First-principles data

With DFT-r2SCAN, we obtain for rhombohedral CeGa in R-3m, no. 166 a volume of 21.5 Å³ per atom.